DFT results

When monoclinic Ga2In6Te3Se3S2 (Cm) is calculated with rev-vdW-DF2, the density is 5.202 g/cm³, the mean distance to the nearest neighbour is 2.637 Å, the lattice constant a is 33.91 Å, the lattice constant b is 4.075 Å, the lattice constant c is 7.012 Å and the β of the conventional cell is 94.96 °.
When tetragonal SnTiO4 (I4_1md) is calculated with HSE06 hybrid DFT, the density is 5.700 g/cm³, the mean distance to the nearest neighbour is 1.965 Å, the lattice constant a is 6.603 Å, the lattice constant c is 6.162 Å, the mean distance from Sn to its 6 nearest neighbours is 2.051 Å and the mean distance from Ti to its 6 nearest neighbours is 1.970 Å.
We ran r2SCAN+D3(BJ) on monoclinic Ti2ZrHfS8 (P2/m) and found that its density is 4.152 g/cm³, its mean distance to the nearest neighbour is 2.455 Å, its lattice constant a is 6.115 Å, its lattice constant b is 3.531 Å, its lattice constant c is 11.52 Å and its β of the conventional cell is 90.08 °.
We ran r2SCAN meta-GGA on orthorhombic CaBa5As6 (Amm2) and found that its density is 4.698 g/cm³, its mean distance to the nearest neighbour is 2.895 Å, its lattice constant a is 6.517 Å, its lattice constant b is 14.97 Å, its lattice constant c is 8.521 Å and its mean distance from Ca to its 6 nearest neighbours is 3.141 Å.
We ran HSE06 hybrid DFT on monoclinic InAsP2Se6 (P2_1) and found that its density is 4.191 g/cm³, its mean distance to the nearest neighbour is 2.302 Å, its lattice constant a is 6.844 Å, its lattice constant b is 8.297 Å, its lattice constant c is 10.14 Å and its β of the conventional cell is 93.05 °.
We ran DFT (PBEsol) on rhombohedral ErLiS2 (R-3m) and found that its density is 5.152 g/cm³, its mean distance to the nearest neighbour is 2.677 Å and its shortest distance between two atoms is 2.674 Å.
We ran DFT (PBEsol) on orthorhombic SnNi6Rh8Ge (Cmmm) and found that its density is 11.11 g/cm³, its mean distance to the nearest neighbour is 2.551 Å, its lattice constant a is 5.405 Å, its lattice constant b is 14.00 Å, its lattice constant c is 5.399 Å and its mean distance from Ge to its 12 nearest neighbours is 2.638 Å.
We ran r2SCAN meta-GGA on tetragonal Co2WNb2Ti (I4mm) and found that its density is 10.06 g/cm³, its mean distance to the nearest neighbour is 2.652 Å, its lattice constant a is 4.439 Å, its lattice constant c is 17.93 Å, its mean distance from Ti to its 8 nearest neighbours is 2.657 Å and its mean distance from Nb to its 8 nearest neighbours is 2.686 Å.
We ran r2SCAN meta-GGA on tetragonal Co6NbTa (P4/mmm) and found that its density is 11.15 g/cm³, its mean distance to the nearest neighbour is 2.545 Å, its mean distance from Ta to its 12 nearest neighbours is 2.547 Å and its mean distance from Nb to its 12 nearest neighbours is 2.545 Å.
We ran HSE06 hybrid DFT on rhombohedral Rh3Li2NaS6 (R-3) and found that its density is 4.537 g/cm³, its mean distance to the nearest neighbour is 2.455 Å, its lattice constant a is 6.159 Å, its lattice constant c is 17.98 Å, its mean distance from Li to its 8 nearest neighbours is 2.783 Å and its mean distance from Na to its 8 nearest neighbours is 2.808 Å.
We ran r2SCAN meta-GGA on triclinic Al9Pt3Ir3W2Mo7 (P1) and found that its density is 11.21 g/cm³, its mean distance to the nearest neighbour is 2.509 Å, its lattice constant a is 6.947 Å, its lattice constant b is 6.964 Å, its lattice constant c is 8.626 Å and its mean distance from Mo to its 12 nearest neighbours is 2.825 Å.
We ran HSE06 hybrid DFT on orthorhombic AlInPAs (P222_1) and found that its density is 4.266 g/cm³, its mean distance to the nearest neighbour is 2.454 Å, its lattice constant a is 5.775 Å, its lattice constant b is 5.786 Å, its lattice constant c is 5.771 Å and its mean distance from Al to its 4 nearest neighbours is 2.432 Å.